Formula; Space group; System; Theory; Remark; Result
AgCuAl2; Imm2; -; PET-MAD-S 1.6 (machine-learned potential); -; volume 15.0 Å³/atom
trigonal In2BAs3; #156; -; PBEsol; doubtful: it includes the strain energy of another functional's geometry; energy of formation 0.19 eV/atom
CoAg; P4/nmm; -; PBE; -; net moment 0.82 μB/atom
WMoAs2I2; -; 2D sheet; revPBE; doubtful; work function 2.98 eV
monoclinic TaSnS3Se; #6; -; r2SCAN+rVV10; -; density of states within about 0.2 eV of the Fermi level 0.389 states/eV per atom
PdNiGe2; Pmn21; (100) surface, 7.0 Å film; PBEsol; -; "mean distance to the nearest neighbour 2.366 Å; distance between the film's outermost nuclei 5.234 Å; shortest distance between two atoms 2.290 Å"
rhombohedral ZnGePAs; #160; neutral F at an interstitial site, 28 atoms per supercell, pure elements as reference; SevenNet-0 (machine-learned potential); -; defect formation energy -1.35 eV
Ga3Al2As5; R3m; -; PBE; -; energy of formation -0.40 eV/atom
trigonal AgCu; #156; -; EAM (force field); without LO-TO splitting; top optical phonon 243 cm-1
lacunar spinel V4GaS8 (001) surface; #216; 4.9 Å thick; PBE; -; ionization energy 5.25 eV
tetragonal MnCoAl2 (110) surface; #123; 4.0 Å thick; r2SCAN; -; "density of states within about 0.2 eV of the Fermi level 0.646 states/eV per atom; spin polarisation near the Fermi level -39.36 %; largest spin moment on one atom 3.575 μB"
monoclinic ordered Ga0.25Al0.75As; #9; -; GFN1-xTB (tight binding); -; volume 22.2 Å³/atom